{"compound": "GaAs (gallium monoarsenide)", "system": "Si_Ga-S_As complex, charge 0, C3v symmetry, atom: the defect's Si, with 3 As as neighbours", "method": "r²SCAN", "Einstein frequency along the stiffest axis (all other atoms fixed) [cm-1]": 281, "Einstein wavenumber along the intermediate principal axis (all other atoms fixed) [cm-1]": 279, "single-atom vibrational frequency in the softest direction with all other atoms frozen [cm-1]": 257}
{"compound": "ZrSiO₄ (zirconium(IV) silicate)", "space_group": "#141", "system": "point defect Hᵢ, charge +1, C1 symmetry, atom: the defect's H, with 1 O and 1 Zr as neighbours", "method": "r²SCAN", "Einstein frequency along the stiffest axis (all other atoms fixed) [cm-1]": 3099, "Einstein wavenumber along the intermediate principal axis (all other atoms fixed) [cm-1]": 1203, "single-atom vibrational frequency in the softest direction with all other atoms frozen [cm-1]": 785}
{"compound": "o-hafnium(IV) oxide", "space_group": "#29", "system": "Sr_Hf-C_O complex, charge +1, at a 3-fold site of O, C1 symmetry, atom: the defect's C, with 2 O, 2 Hf and 1 Sr as neighbours", "method": "r²SCAN", "Einstein frequency along the stiffest axis (all other atoms fixed) [cm-1]": 900, "Einstein wavenumber along the intermediate principal axis (all other atoms fixed) [cm-1]": 823, "single-atom vibrational frequency in the softest direction with all other atoms frozen [cm-1]": 463}
{"compound": "θ-aluminum(III) oxide", "system": "Va_Al-N_O complex, charge 0, at a 3-fold site of O, Cs symmetry, atom: the defect's N, with 1 O as neighbours", "method": "r²SCAN", "Einstein frequency along the stiffest axis (all other atoms fixed) [cm-1]": 1031, "Einstein wavenumber along the intermediate principal axis (all other atoms fixed) [cm-1]": 323, "single-atom vibrational frequency in the softest direction with all other atoms frozen [cm-1]": 269}
{"compound": "BN", "space_group": "F-43m", "system": "C on N's site next to O on N's site, charge +1, C1 but nearly Cs symmetry, atom: the defect's O, with 4 B as neighbours", "method": "r²SCAN", "Einstein frequency along the stiffest axis (all other atoms fixed) [cm-1]": 641, "Einstein wavenumber along the intermediate principal axis (all other atoms fixed) [cm-1]": 623, "single-atom vibrational frequency in the softest direction with all other atoms frozen [cm-1]": 603}
{"compound": "HfZrO₄ (hafnium zirconate)", "space_group": "#7", "system": "W_Hf-N_O complex, polar orthorhombic phase, Hf and Zr in alternate (001) planes, charge +3, at a 3-fold site of O, C1 symmetry, atom: the defect's N, with 1 O, 1 W and 1 Zr as neighbours", "method": "r²SCAN", "remark": "the structure may be metastable in r2SCAN", "Einstein frequency along the stiffest axis (all other atoms fixed) [cm-1]": 864, "Einstein wavenumber along the intermediate principal axis (all other atoms fixed) [cm-1]": 610, "single-atom vibrational frequency in the softest direction with all other atoms frozen [cm-1]": 387}
{"compound": "wurtzite AlN", "space_group": "P63mc", "system": "Ca on Al's site next to interstitial H, charge +1, C1 symmetry, atom: the defect's H, with 1 N as neighbours", "method": "r²SCAN", "Einstein frequency along the stiffest axis (all other atoms fixed) [cm-1]": 3237, "Einstein wavenumber along the intermediate principal axis (all other atoms fixed) [cm-1]": 1017, "single-atom vibrational frequency in the softest direction with all other atoms frozen [cm-1]": 959}
{"compound": "cubic yttrium sesquioxide", "space_group": "#206", "system": "Oᵢ-Si_Y complex, charge +1, C1 symmetry, atom: the defect's O, with 1 O, 1 Si and 2 Y as neighbours", "method": "r²SCAN", "Einstein frequency along the stiffest axis (all other atoms fixed) [cm-1]": 735, "Einstein wavenumber along the intermediate principal axis (all other atoms fixed) [cm-1]": 460, "single-atom vibrational frequency in the softest direction with all other atoms frozen [cm-1]": 261}
{"compound": "4H-SiC", "space_group": "P63mc", "system": "B on C's site next to B on Si's site, 4H polytype, charge -1, Cs symmetry, atom: the defect's B nearest to Si, with 3 Si and 1 B as neighbours", "method": "r²SCAN", "Einstein frequency along the stiffest axis (all other atoms fixed) [cm-1]": 779, "Einstein wavenumber along the intermediate principal axis (all other atoms fixed) [cm-1]": 770, "single-atom vibrational frequency in the softest direction with all other atoms frozen [cm-1]": 538}
{"compound": "CuAu-I ordered InGaAs2", "space_group": "P-4m2", "system": "Si on In's site next to interstitial H, In and Ga in alternate (001) planes (the real alloy is mostly random), charge 0, Cs symmetry, atom: the defect's Si, with 1 H and 4 As as neighbours", "method": "r²SCAN", "Einstein frequency along the stiffest axis (all other atoms fixed) [cm-1]": 370, "Einstein wavenumber along the intermediate principal axis (all other atoms fixed) [cm-1]": 357, "single-atom vibrational frequency in the softest direction with all other atoms frozen [cm-1]": 350}
{"compound": "Cu₂O (red copper oxide)", "space_group": "#224", "system": "Hᵢ-N_O complex, charge 0, Cs symmetry, atom: the defect's N, with 1 H and 4 Cu as neighbours", "method": "r²SCAN", "remark": "the structure may be metastable in r2SCAN", "Einstein frequency along the stiffest axis (all other atoms fixed) [cm-1]": 881, "Einstein wavenumber along the intermediate principal axis (all other atoms fixed) [cm-1]": 644, "single-atom vibrational frequency in the softest direction with all other atoms frozen [cm-1]": 501}
{"compound": "bixbyite diindium trioxide", "space_group": "#206", "system": "N_O-Hf_In complex, charge 0, C1 symmetry, atom: the defect's N, with 1 Hf and 3 In as neighbours", "method": "r²SCAN", "Einstein frequency along the stiffest axis (all other atoms fixed) [cm-1]": 668, "Einstein wavenumber along the intermediate principal axis (all other atoms fixed) [cm-1]": 525, "single-atom vibrational frequency in the softest direction with all other atoms frozen [cm-1]": 473}